Q: What does HSE06 give for B11 C1 Mo20 in C222?
A: The density of states within about 0.4 eV of the Fermi level is 0.431 states/eV per atom.

Q: What does PBEsol give for a neutral Ge antisite on the Rh site (site 3 of 3) in Ge1 Rh5 Sc6 in Immm (supercell size: 24 atoms)?
A: The density of states within about 0.4 eV of the Fermi level is 0.554 states/eV per atom.

Task: estimate the PBEsol result for Tl at the Al position (site 3 of 5) in Al7 Ga1 La2 in P-4m2 (with 14.3% thallium).
Answer: density of states within about 0.4 eV of the Fermi level 0.525 states/eV per atom

Task: estimate the HISS+SOC result for Nb2 Tl1 V3 in Amm2.
Answer: density of states within about 0.4 eV of the Fermi level 0.475 states/eV per atom and energy of mixing from V5Tl and Nb5Tl in the Cmmm structure 23.43 meV/atom

Q: What does revTPSS give for Co5 Rh3 Ru4 in P3m1?
A: The density of states within about 0.4 eV of the Fermi level is 1.167 states/eV per atom, the spin polarisation near the Fermi level is -5.44 % and the largest spin moment on one atom is 1.807 μB.

Q: What does r²SCAN-L give for a neutral Ag interstitial in Ag4 Al3 in R3m (supercell size: 28 atoms) (remark: doubtful)?
A: The density of states within about 0.4 eV of the Fermi level is 0.253 states/eV per atom.

Q: What does r2SCAN give for Mo1 Ta1 W4 in P-3m1?
A: The density of states within about 0.4 eV of the Fermi level is 0.403 states/eV per atom.

Q: What does r2SCAN give for S at the B position in B2 Ta3 in P4/mbm (1 of 12 replaced)?
A: The density of states within about 0.4 eV of the Fermi level is 0.231 states/eV per atom.

Q: What does r2SCAN give for Sn substituting for Zn in Mg6ZnAl in C2/m (1 in 4)?
A: The density of states within about 0.4 eV of the Fermi level is 0.356 states/eV per atom.

Q: What does WC give for Ca3Mg8La in R3m?
A: The density of states within about 0.4 eV of the Fermi level is 0.752 states/eV per atom.

Q: What does PBEsol+SOC give for La at the U position in As1 U1 in Fm-3m (1 of 16 replaced)?
A: The density of states within about 0.4 eV of the Fermi level is 2.455 states/eV per atom, the net spin moment of the cell is 26.42 μB, the largest spin moment on one atom is 1.630 μB and the largest orbital moment on one atom, in size is 2.499 μB.

Q: What does LDA give for a neutral N interstitial in N4 O1 Ti8 in P-4m2 (supercell size: 26 atoms)?
A: The density of states within about 0.4 eV of the Fermi level is 0.569 states/eV per atom.

Q: What does PBEsol give for Pb at the Ge position (next to 6 Fe and 3 Mn) in Fe1 Ge1 Mn1 in P31m (1 of 9 replaced)?
A: The density of states within about 0.4 eV of the Fermi level is 0.771 states/eV per atom, the spin polarisation near the Fermi level is -16.34 % and the largest spin moment on one atom is 2.957 μB.

Q: What does r2SCAN give for Si5 Yb3 in P31m (remark: doubtful)?
A: The density of states within about 0.4 eV of the Fermi level is 4.166 states/eV per atom.

Q: What does r2SCAN give for neutral interstitial C in Mo1 Si4 Ti3 in Pmmm (supercell size: 32 atoms)?
A: The density of states within about 0.4 eV of the Fermi level is 0.546 states/eV per atom.

Task: estimate the GFN1-xTB (tight binding) result for C1 Si5 in Cmc2_1.
Answer: density of states within about 0.4 eV of the Fermi level 0.137 states/eV per atom

Task: estimate the HSE06 result for In at the Zn position (site 2 of 2) in Rh3 Zn1 in R-3m (1 of 9 replaced).
Answer: density of states within about 0.4 eV of the Fermi level 0.607 states/eV per atom

Task: estimate the PBEsol result for a neutral Si vacancy (site 2 of 5) in SnSi5CGe5 in Pmm2 (48-atom cell).
Answer: density of states within about 0.4 eV of the Fermi level 0.212 states/eV per atom

Q: What does HSE06 give for Al1 Ni2 O4 in I4_1/amd (remark: doubtful: the run may have ended in a false, metastable or unconverged electronic or spin state)?
A: The density of states within about 0.4 eV of the Fermi level is 0.237 states/eV per atom and the largest spin moment on one atom is 1.494 μB.

Q: What does r2SCAN give for a neutral Nb vacancy in NbMo7 in R-3m (32-atom cell)?
A: The density of states within about 0.4 eV of the Fermi level is 0.572 states/eV per atom.

Task: estimate the PBEsol result for Al1 Ca2 Cu3 Ge4 in P-4m2.
Answer: density of states within about 0.4 eV of the Fermi level 0.285 states/eV per atom, shear modulus (Hill average) 46.72 GPa, Young's modulus (Hill average) 118.5 GPa, elastic constant C11 133.7 GPa, elastic constant C12 53.49 GPa and elastic constant C13 56.92 GPa

Task: estimate the OFR2 result for a neutral Bi interstitial in Bi1 Ga1 Ge2 Te5 in R3m (supercell size: 36 atoms).
Answer: density of states within about 0.4 eV of the Fermi level 0.326 states/eV per atom

Q: What does PBEsol give for Bi1 Pd5 Zn1 in P4/mmm?
A: The density of states within about 0.4 eV of the Fermi level is 0.546 states/eV per atom.

Q: What does LDA give for Zn substituting for Co (site 1 of 7) in FeCo7Pd4 in P3m1 (14.3% Zn)?
A: The density of states within about 0.4 eV of the Fermi level is 1.194 states/eV per atom, the spin polarisation near the Fermi level is -43.23 %, the net spin moment of the cell is 13.37 μB and the largest spin moment on one atom is 2.389 μB.

Q: What does r²SCAN+SOC give for a neutral missing Sc atom in Al1 Au4 Mg1 Sc2 in R-3m (supercell size: 32 atoms)?
A: The density of states within about 0.4 eV of the Fermi level is 0.429 states/eV per atom.

Q: What does PBEsol give for Ga substituting for Ge (site 1 of 2) in La8Ge5Bi in I-4 (1 in 10)?
A: The density of states within about 0.4 eV of the Fermi level is 0.692 states/eV per atom.

Q: What does r2SCAN give for Au at the Cu position in Cu1 Rh3 Y2 in R-3m (with 25% gold)?
A: The density of states within about 0.4 eV of the Fermi level is 0.701 states/eV per atom.

Q: What does HSE06 give for N at the C position in Al1 C2 Nb4 Zn1 in P-6m2 (1 of 8 replaced)?
A: The density of states within about 0.4 eV of the Fermi level is 0.361 states/eV per atom.

Task: estimate the r2SCAN result for Rh2Pt4In5Sn3 in Pm.
Answer: density of states within about 0.4 eV of the Fermi level 0.438 states/eV per atom and energy of mixing from RhPt2Sn4 and RhPt2In4 in the R-3m structure -2.461 meV/atom

Q: What does PBEsol give for Hf5 In8 Y1 in Cmmm (dopants close together)?
A: The density of states within about 0.4 eV of the Fermi level is 0.652 states/eV per atom.

Task: estimate the BEEF-vdW result for a neutral missing W atom (next to 10 Si) in Ge1 Mo2 Si9 W3 in Fmm2 (supercell size: 45 atoms).
Answer: density of states within about 0.4 eV of the Fermi level 0.143 states/eV per atom

Task: estimate the r²SCAN-L result for Ru at the Ti position in NiAs-type TiSe (1 of 18 replaced).
Answer: density of states within about 0.4 eV of the Fermi level 0.807 states/eV per atom